- C–SiCl₂ bond scission in cyclo[C(CH₃)(SiCl₂)CHCHCHCH]* giving (MeCp)* + SiCl₂* on Si-terminated HfSi(210) (lattice axes b < c < a): RPBE//rev-vdW-DF2 ETS − EIS, with the adsorbed reactant as initial state 0.14 eV
- the reaction RuCl2(CO)3* → RuCl(CO)3* + Cl* on Al-terminated RuAl(100) precovered with 5.6 CH3 per nm², 1.07 nm² cell: RPBE//rev-vdW-DF2 (remark: the layer rearranges into a higher form than its reference, and a lower one may exist) ETS − EIS, with the adsorbed reactant as initial state 0.77 eV
- aqueous cleavage of the In-O bond of In(OH)2(H2O)-OZn(OH)(H2O)2 (a cluster model of an oxide of In, Ga, Zn or Sn, such as IGZO or ITO) by water, 3 extra explicit H2O, pure water, hydrolysis reaction: r2SCAN-D4/SMD//B3LYP-D4 (remark: this method missed its lab check; the change with temperature is unreliable; the metal has fewer neighbors than in many solids, so may react far more easily than its film; the metal may hold too few waters; ωB97M-V's barriers on metals are below measured ones; forms with a further bridge, which can be much lower, were left out) lg(k/s⁻¹) per bond from Eyring theory in pure H2O at 80 °C 8.7, lg(k/s⁻¹) per bond from Eyring theory in pure H2O at 160 °C 9.6
- phosphosilicate glass (PSG) with P:Si = 1:8 (Si₃₂P₄O₇₄ model), reaction P-O + H2S → P-SH + H-O of one molecule with one P-O bond, one low-TS site: 1.58 Å P–O bond, target P with 4 O nearest neighbours, departing O with 1 P and 1 Si nearest neighbours at an angle of 143° to the bond, after reaction (product): r2SCAN+rVV10 (remark: the glass is a bond-switching model) Bader charge on the attacked P atom 3.34 e, Bader charge of the leaving oxygen -1.48 e, net atomic charge of the molecule's S from Bader analysis -0.36 e, net Bader charge on the transferring H 0.68 e
- rutile (titanium dioxide), F–Mg complex (F_O–Mg_Ti), charge 0, spin 1/2, about C1 symmetry, nucleus: O with 1 Mg at 2.06 Å and 2 Ti at 2.06 to 2.11 Å, with the most spin: DD-PBE0 on HSE06 geometries (remark: this charge is never the stable one) Fermi contact hyperfine coupling a_iso of ¹⁷O -39.0 MHz, ¹⁷O anisotropic hfi parameter (A∥ − a)/2 -122 MHz, ¹⁷O quadrupole coupling constant -13.5 MHz, Voronoi atomic spin population ρ 0.821 electrons
- hydroxylated alpha-Al₂O₃(11̄02), 4.1 terminal OH nm⁻² and 4.1 bridging OH nm⁻², ordered monolayer of the silanetriol C10H7F17O3Si (O-H* + R-Si(OH)3 → O-Si(OH)2R* + H2O, R = 1H,1H,2H,2H-perfluorodecyl), 2.74 × 10¹⁴ molecules/cm², 2 per cell: optB88-vdW on rev-vdW-DF2 geometries (remark: this kind of calculation missed its lab check; such changes were mostly too negative; the silanes aren't cross-linked) change in work function after coating, taken as the vacuum-level step with band bending neglected 0.93 eV
- quartz-type germanium dioxide, F–vacancy complex (F_O–Va_O), lowest-energy structure taken separately for each charge: HSE06 (remark: not checked against measurements) ΔEf (q = -1, EF = E_VBM) at a hydrostatic volume change ΔV/V0 = -1.5% -59 meV, ΔEf (q = -1, EF = E_VBM) at a hydrostatic volume change ΔV/V0 = +1.5% 60 meV, formation energy at -2% (001) biaxial strain relative to the unstrained crystal, charge state -1, Fermi level at the valence band maximum -122 meV, formation energy at +2% (001) biaxial strain relative to the unstrained crystal, charge state -1, Fermi level at the valence band maximum 98 meV, strain-induced shift in formation energy for the lowest-energy defect orientation, uniaxial stress along [100], -1% strain, q = -1, EF = E_VBM -27 meV, strain-induced shift in formation energy for the lowest-energy defect orientation, uniaxial stress along [100], +1% strain, q = -1, EF = E_VBM 0 meV
- cleavage of Si₃H₈* into SiH₃SiH₂SiH₂* and H* on the (100) face of Co/Si-terminated CoSi predosed with 1.3 iPr-amd per square nanometre, 1.56 nm² cell, iPr-amd: N,N'-diisopropylacetamidinate: optB88-vdW//rev-vdW-DF2 (remark: the same calculation in rev-vdW-DF2 missed its lab check on clean surfaces' barriers; no saddle, as the path falls straight to the products) proposed-path E_max relative to infinitely separated product adsorbates 0.14 eV, peak energy of the proposed reaction pathway with respect to the gaseous reactant -2.71 eV